## Zr3ZnIn2 (space group #123)
SG4 results
D(E) averaged from about 0.2 eV below to about 0.2 eV above E_F: 0.715 states/eV per atom
Voigt–Reuss–Hill shear modulus: 52.22 GPa
modulus of elasticity (Hill average): 134.6 GPa
elastic modulus C11: 161.0 GPa
elastic modulus C12: 72.46 GPa
elastic modulus C13: 84.80 GPa

## Bi2S3 (space group P31c)
r2SCAN results
remark: doubtful
hole effective mass (harmonic mean over directions): 1.111 m_e

## Ru2CoAl (space group #123)
LDA results
D(E) averaged from about 0.2 eV below to about 0.2 eV above E_F: 1.233 states/eV per atom
average v_F: 2.552 10⁵ m/s
spin polarisation of the electronic states near the Fermi level: -44.01 %
largest local spin magnetic moment μ_spin: 1.264 μB

## MAX-phase Ti2CGe
LDA results
D(E) averaged from about 0.2 eV below to about 0.2 eV above E_F: 0.407 states/eV per atom

## TiAu2Zn (space group #123), same cell size and shape as TiAu2Al
r2SCAN results
D(E) averaged from about 0.2 eV below to about 0.2 eV above E_F: 0.501 states/eV per atom
average v_F: 5.922 10⁵ m/s
spin polarisation of the electronic states near the Fermi level: 32.73 %
largest local spin magnetic moment μ_spin: 0.901 μB

## Pb4CdS4Te (space group #87)
revTPSS results
remark: doubtful
hole effective mass (harmonic mean over directions): 0.436 m_e

## TaHf2S3Se3 (space group #8)
HSE06 results
calculated VBM–CBM gap: 0.00 eV

## ordered SrS0.5Te0.5 (space group #129)
r2SCAN results
effective mass of electrons: 0.41 m_e

## Lu4Ge3 (space group #220), at 1.5 GPa
AM05 results
remark: doubtful: the average over energy may be far from the value at the Fermi level itself, and can even change the other way
D(E) averaged from about 0.4 eV below to about 0.4 eV above E_F: 0.369 states/eV per atom

## LiFeO2 (space group I41/amd), spins 90° spiral
PBEsol results
D(E) averaged from about 0.4 eV below to about 0.4 eV above E_F: 0.745 states/eV per atom
largest local spin magnetic moment μ_spin: 2.576 μB
observed: LiFeO2 (tetragonal, I41/amd): ordered moment = 4.5 μB (for Fe, 77 K)

## Bi3RuTi2O9 (space group #12)
PET-OMat-S (machine-learned potential) results
average volume per atom: 13.0 Å^3/atom

## AgMnSe2 (space group #160)
HSE06 results
magnetic moment per atom: 1.00 μB/atom

## Sr2AgAuBi2 (space group #115), -1% uniaxial deformation along [100]
HSE06 results
average volume per atom: 30.4 Å^3/atom

## TiVGe2 (space group Pmm2), +1.5% biaxial strain in the (100) plane
PBEsol results
D(E) averaged from about 0.2 eV below to about 0.2 eV above E_F: 0.622 states/eV per atom
average v_F: 4.158 10⁵ m/s
strain energy per atom: 4.164 meV atom⁻¹
mean in-plane stress σ_∥ (positive = tensile): 3.276 GPa

## Ni2CuSn (space group P4/mmm)
r2SCAN results
bulk elastic modulus: 168 GPa

## Pd8Zn2Bi (space group #12)
r2SCAN results
average volume per atom: 15.6 Å^3/atom